DFT results

Task: estimate the r²SCAN result for 1T-HfS2 (under uniaxial strain of -1% in the [0001] direction).
Answer: hole mass (harmonic mean over directions) 0.794 m_e

Q: What does r2SCAN+rVV10 give for BaSr3O4 (Cmmm) (remark: doubtful: it includes the strain energy of another functional's geometry)?
A: The formation energy is -3.00 eV per atom.

Q: What does LDA give for Hf4Zr2GaBi2 (#38)?
A: The volume is 21.2 Å³ per atom.

Q: What does PBEsol give for Zr3PO (#146) (R3 site ordering, fraction of unlike pairs = 62%)?
A: The formation energy is -1.56 eV per atom.

Q: What does PBEsol give for Lu4AsTe3 (#65)?
A: The volume is 25.5 Å³ per atom.

Q: What does MS0 give for GeTiSe3 (#148)?
A: The density of states within about 0.2 eV of the Fermi level is 0.532 states/eV per atom and the spin polarisation near the Fermi level is 92.20 %.

Q: What does PBEsol give for TaV2C (#63)?
A: The density of states within about 0.2 eV of the Fermi level is 0.450 states/eV per atom.

Q: What does r²SCAN give for K2TaBr6 (#225) (ε = +2.4% along [110], all other strain components zero)?
A: The mean distance to the nearest neighbour is 2.817 Å, the shortest distance from K to its first shell of neighbours is 3.706 Å and the longest distance from K to its first shell of neighbours is 3.795 Å.

Task: estimate the HSE06 result for Ag2ZnSiS4 (I-4).
Answer: calculated smallest direct gap 2.995 eV
When Ag2ZnSiS4 (Pc) is measured, the optical gap is 3.28 eV.

Q: What does r2SCAN+rVV10 give for LaMnSbO6 (#149) (biaxially strained by -1% in the (0001) plane)?
A: The net magnetic moment is 0.33 μB per atom.

Q: What does PBEsol+DMFT give for Co3Ni4 (#146) (+1.5% shear, axes [1-100] and [0001])?
A: The largest lasting moment of a d shell in the paramagnet is 0.987 μB, the largest instantaneous moment of a d shell is 1.665 μB and the mass enhancement of the quasiparticles is 2.380.

Q: What does PBEsol give for Cd3MgS3Se (#123)?
A: The reflectance at 589 nm is 29.60 %, the refractive index at 589 nm is 3.380, the extinction coefficient at 589 nm is 0.148, the refractive index at 193 nm is 1.619 and the extinction coefficient at 193 nm is 1.954.

Task: estimate the PBEsol result for Ni2Pd8Ga (#12) ((110)-layered antiferromagnetic order).
Answer: volume 13.8 Å³ per atom

Task: estimate the optPBE-vdW result for Ag2CuSiSe4 (#121).
Answer: formation energy -0.20 eV per atom

Task: estimate the LDA result for SrMgPt4Sn2 (#166) (under uniaxial strain of +1.5% in the [0001] direction).
Answer: calculated band gap 0.00 eV

Q: What does PET-OMat-S (machine-learned potential) give for Zn3CuO (#221)?
A: The bulk modulus is 90 GPa.

Task: estimate the r2SCAN+rVV10 result for C16H11BrO (#1).
Answer: hole mass (harmonic mean over directions) 2.559 m_e

Task: estimate the rVV10 result for C10H12N2Te4 (#2).
Answer: density 2.847 g/cm³, mean distance to the nearest neighbour 1.265 Å, lattice constant a 5.779 Å, lattice constant b 8.480 Å, lattice constant c 9.057 Å and mean distance from the Te site to its first shell of neighbours 2.151 Å

Q: What does rev-vdW-DF2 give for CuIrCl6 (#12)?
A: The density of states within about 0.2 eV of the Fermi level is 1.072 states/eV per atom.

Task: estimate the HISS result for ScAgSnS4 (#74).
Answer: calculated band gap 1.45 eV

Task: estimate the PET-OMAD-S (machine-learned potential) result for InSnSb (#160).
Answer: shear modulus (Hill average) 13.62 GPa, Young's modulus (Hill average) 36.06 GPa, elastic constant C11 48.04 GPa, elastic constant C12 26.08 GPa, elastic constant C13 28.78 GPa and elastic constant C33 43.58 GPa

Q: What does HSE06 give for zircon ScVO4 (biaxially strained by +2% in the (001) plane)?
A: The strain normal to the (001) plane is -1.273 %.

Task: estimate the PET-OMat-S (machine-learned potential) result for CaAuGa3 (I4mm).
Answer: formation energy -0.50 eV per atom

Q: What does HSE06 give for NbNi4 (#166) (remark: doubtful: the cell isn't fully relaxed)?
A: The formation energy is 0.09 eV per atom.